Computed values

crystal & system & functional & Y 4d character of the added electron's orbital in the geometry-optimised anion [%] & Y 5s character of the added electron's orbital in the geometry-optimised anion [%] & fraction of the relaxed anion's excess-electron orbital outside the occupied free-atom shells [%] & root-mean-square radius of the excess electron's orbital at the optimized anion geometry [Å] \\
\hline
gaseous YBr3 & name: yttrium tribromide & ωB97M-V//ωB97X-D3(BJ) & 43 & 39 & 17 & 2.0 \\